Calculated properties

Q: What does HSE03 give for Al4Mo2NbPt2 (space group C222) (at 4 GPa)?
A: The calculated band gap is 0.00 eV.

Q: What does HSE06 give for CdPb3Te4 (space group R-3m) (+2.4% biaxial strain in the (0001) plane)?
A: The volume is 33.6 Å³/atom.

Q: What does SevenNet-l3i5 (machine-learned potential) give for Al2LaO6Y (space group R32) (remark: without LO-TO splitting)?
A: The highest zone-center phonon frequency is 720 cm-1.

Experimentally, Ar (solid, Fm-3m) at ambient pressure has an electron mass of 0.45 m_e (from Wannier series of CH3I impurity, impurity exciton spectra).
Q: What does TASK give for fcc Ar (space group Fm-3m) (at 2 GPa)?
A: The mean electron effective mass is 0.54 m_e.